DFT results

Formula  Space group  Method  Colour parameter L*  CIELAB a*  Color parameter b*  C*
Ba3Ge2Sb2  Immm, #71  r2SCAN+rVV10  65  0.00  -4  4
BaAu3Al2  Cmcm, #63  r2SCAN meta-GGA  76  1  2  2
Zr8C3O2  C2/m  r2SCAN meta-GGA  72  1  4  4
La2CuGa  Pmmn, #59  r2SCAN meta-GGA  81  3  3  4
Sc4Ru3Au  P4/mmm  r2SCAN meta-GGA  73  6  7  9
HfZr8  P6/mmm  r2SCAN meta-GGA  80  -1  -1  1
Sr2MgPd3Ga4  P-4m2  r2SCAN meta-GGA  87  -1  9  9
Ag5Au6Sb  Immm, #71  r2SCAN meta-GGA  87  0.00  10  10
MgAu5Ga  P4/mmm  r2SCAN meta-GGA  90  -2  15  15
Ti2NiGa  P4/mmm, #123  r2SCAN meta-GGA  77  -1  -1  1
Sc3MgAu2  Pmc2_1, #26  r2SCAN meta-GGA  73  3  -1  3
PdAg4Au4  I4/mmm  r2SCAN meta-GGA  84  3  12  13
TaW2MoB4  Pmm2, #25  r2SCAN meta-GGA  79  0.00  4  4
Li2Ag2Au2InAl  P-4m2, #115  r2SCAN meta-GGA  83  14  7  15
Ca3AuIn3Si2  P-62m  r2SCAN meta-GGA  82  -4  2  4
Ta3RhPt2  P4/mmm, #123  r2SCAN meta-GGA  82  -1  2  3
Zr5Mo  P4/mmm, #123  r2SCAN meta-GGA  76  5  0.00  5
SrMg2Ir  Cmcm, #63  r2SCAN meta-GGA  78  2  1  2
ZrPd4Al3  R-3m, #166  r2SCAN meta-GGA  75  0.00  5  5
La6Rh2Sn  C2/m, #12  r2SCAN meta-GGA  79  1  3  3
Ca2LaPd4Ga2  C2/m, #12  r2SCAN meta-GGA  76  5  6  7
CaLaPt  Amm2  r2SCAN meta-GGA  75  3  14  15
NiZrSe2  P2/m, #10  r2SCAN meta-GGA  70  4  -2  4
Sc2Ni3Rh3  Pmmm, #47  r2SCAN meta-GGA  79  -1  -2  2
Mg5Sn2Si2  Cmce, #64  r2SCAN meta-GGA  83  2  -2  3
ScZr5  Cmmm, #65  r2SCAN meta-GGA  79  3  3  4
ScZr2N2  Immm, #71  r2SCAN meta-GGA  70  -1  -7  7
Cu8Se3S3  R-3m, #166  r2SCAN meta-GGA  47  -12  -17  21
La3RuPt2Sn3  P-62m, #189  r2SCAN meta-GGA  74  2  1  3
YZr4Zn5  P4/mmm, #123  r2SCAN meta-GGA  79  -2  3  4
LaPtZn2Ge  Imm2  r2SCAN meta-GGA  74  2  3  4
Ca2Au3Zn4In  P-4m2, #115  r2SCAN meta-GGA  89  -1  6  6